First-principles data

With MS-PBEl, we obtain for Co2Cu2Ni in C2/m (remark: doubtful: it includes the strain energy of another functional's geometry) a mixing energy relative to Co4Ni and Cu4Ni in the I4/m structure of 89.02 meV per atom.